First-principles data

hybrid DFT (HSE06) gives interstitial O near the interface of amorphous HfO2 on amorphous In2O3 (1.1 Å into the amorphous In2O3 from interface 2, bonded to 2 In + 1 O at charge +2, bonded to 1 Hf + 3 In at charge -2, Fermi level at the VBM of amorphous In2O3, against O2 molecules) (remark: one site in one model; includes a wider rearrangement of the stack; the defect moves or rebonds away from this site; not converged with the cell's size; its depth differs with its charge; not checked against measurements) an E^f (q = +2) of -2.39 eV. DFT (r2SCAN) predicts that an O vacancy near the interface of HfO2/SiO2 on Si(001) (model 2) (3.7 Å into the amorphous HfO2 from interface 3, the second interface of SiO2 with HfO2, at a site bonded to 3 Hf, Fermi level at the VBM of Si, against O2 molecules) (remark: one site in one model; not checked against measurements) has an E^f (q = +1) of 5.36 eV and an E^f (q = 0) of 6.22 eV. hybrid DFT (HSE06) gives fluorine interstitial defect in a-Ga-Zn-O, Ga/Zn = 1/2 (at a site where it rests at charge -1 as a fluoride ion, with F bonded to Zn at 2.05 Å, Zn at 2.05 Å, Zn at 2.09 Å, Zn at 2.44 Å, Fermi level at the conduction band minimum, against ½F2) (remark: a learned potential made the glass; not checked against measurements; one site in one model) a defect formation energy E^f[X^q] for q = -1 of -3.52 eV. hybrid DFT (HSE06) gives Hf on Si's site near the interface of monoclinic HfO2(001) on amorphous SiO2 (2.6 Å into the amorphous SiO2 from interface 2, at a site bonded to 4 O, Fermi level at the VBM of monoclinic HfO2, against hcp Hf and Si) (remark: one site in one model; a hybrid's energy for a metal is a doubtful reference; not checked against measurements) an E^f (q = 0) of -0.66 eV. hybrid DFT (HSE06) gives P on Si's site near the interface of SiO2 on the polar faces of 4H-SiC (2.3 Å into the amorphous SiO2 from interface 2, the C face, (000-1), of 4H-SiC against SiO2, at a site bonded to 1 C + 3 O, Fermi level at the VBM of 4H-SiC, against black P and Si) (remark: one site in one model; not checked against measurements) an E^f (q = 0) of 4.43 eV and an E^f (q = -1) of 6.66 eV. optB88-vdW//rev-vdW-DF2 predicts that the NH₂NH adsorbate on Ru(0001) with an existing adlayer of 1.9 C5H4Me per nm² (cell cross-section 1.59 nm^2) (remark: the same calculation in rev-vdW-DF2 missed its lab check on clean surfaces) has a formation energy w.r.t. NH₃(g) + H₂(g) of 0.47 eV. r²SCAN+rVV10//rev-vdW-DF2 gives N(ads) on Rh(111) precovered with C5H5 at 1.9 groups/nm² (cell cross-section 1.57 nm^2) (remark: the same calculation in rev-vdW-DF2 missed its lab check on clean surfaces; the slab's lower magnetic state isn't used) a formation energy w.r.t. NH₃(g) + H₂(g) of 0.39 eV. HISS predicts that interstitial H near the Ge(001)/HfO₂ interface (0.2 Å into the Ge from interface 1, the upper (001) face of Ge against HfO2, bonded to 1 O at charge +1, bonded to 1 O at charge -1, Fermi level at the VBM of Ge, against H2 molecules) (remark: one site in one model; includes a wider rearrangement of the stack; not checked against measurements) has an E^f (q = +1) of -2.31 eV. rev-vdW-DF2 predicts that C₂H₅ adsorbed on Al/Cu-terminated θ-CuAl₂(101) (remark: this method missed its lab check) has a formation energy w.r.t. CH₄(g) + H₂(g) of 0.95 eV. rev-vdW-DF2 predicts that adsorbed SiFCH₃ on Co/Si-terminated CoSi₂(110) (remark: this method missed its lab check) has a formation energy relative to CH₄(g), SiH₄(g), HF(g) and H₂(g) of -1.69 eV. hybrid DFT (HSE06) predicts that Ga at the Si site near the SiO₂-on-GaN polar-face interfaces (5.9 Å into the amorphous SiO2 from interface 1, the Ga face, (0001), of GaN against SiO2, at a site bonded to 4 O, Fermi level at the VBM of GaN, against α-Ga and Si) (remark: one site in one model; a hybrid's energy for a metal is a doubtful reference; not checked against measurements) has an E^f (q = 0) of 5.95 eV and an E^f (q = -1) of 6.22 eV. DD-PBE0 predicts that interstitial O in amorphous In-Ga oxide (In:Ga = 1:1) (at a site where it rests at charge 0 as a peroxide ion, with O bonded to Ga at 1.89 Å, In at 2.21 Å, and O bonded to In at 2.15 Å, Ga at 2.27 Å, In at 2.37 Å, Fermi level at the conduction band minimum, against ½O2) (remark: a learned potential made the glass; not checked against measurements, and a related check on crystals missed; a single hole may be bound too weakly; one site in one model) has a defect formation energy E^f[X^q] for q = -1 of -0.15 eV. r²SCAN+rVV10//rev-vdW-DF2 gives atomic H adsorbed on Si-terminated NiSi2(111) precovered with 7.8 Cl per nm² (1.15 nm² cell) (remark: the same calculation in rev-vdW-DF2 missed its lab check on clean surfaces) a formation energy with H₂(g) as the reference state of 0.09 eV and a change in adsorption energy relative to the clean surface (positive = weaker binding) of 0.50 eV. RPBE//rev-vdW-DF2 predicts that CH3CHOH adsorbed on Mo(110) precovered with 3.6 PF3 per nm² (1.12 nm² cell) (remark: the same calculation in rev-vdW-DF2 missed its lab check on clean surfaces) has an E_f [CH₄(g)/H₂O(g)/H₂(g) reference] of 2.30 eV and a change in adsorption energy relative to the clean surface (positive = weaker binding) of 0.16 eV. RPBE//rev-vdW-DF2 predicts that adsorbed SiH₂Cl on Me-amd-precovered (1.9 nm⁻²) Ni/Si-terminated NiSi(111) (1.54 nm² cell, Me-amd: N,N'-dimethylacetamidinate) (remark: the same calculation in rev-vdW-DF2 missed its lab check on clean surfaces; the layer rearranges into a higher form than its reference, and a lower one may exist; the search may have missed a lower arrangement of the layer) has an E_f [SiH₄(g)/HCl(g)/H₂(g) reference] of -1.57 eV. HISS predicts that interstitial F in amorphous In-Ga-Zn oxide (In:Ga:Zn = 1:4:1) (at a site where it rests at charge -1 as a fluoride ion, with F bonded to Ga at 1.88 Å, In at 2.18 Å, Fermi level at the conduction band minimum, against ½F2) (remark: a learned potential made the glass; not checked against measurements; one site in one model) has a defect formation energy E^f[X^q] for q = -1 of -4.46 eV.